Simulation summary

LDA gives orthorhombic Co<sub>2</sub>IrRu<sub>3</sub>Ta<sub>2</sub> (Pmm2) a density of states N(E) averaged over approximately E<sub>F</sub> ± 0.2 eV of 1.003 states/eV per atom. GGA-PBEsol predicts that tetragonal As<sub>2</sub>BaCu<sub>2</sub> (P4/nmm) (remark: doubtful) has a density of states N(E) averaged over approximately E<sub>F</sub> ± 0.2 eV of 0.381 states/eV per atom.